DFT results

Crystal & Symmetry & Theory & Heat of formation [eV/atom] \\
\hline
MnVS$_2$ & P6$_3$mc, #186 & r2SCAN & -1.17 \\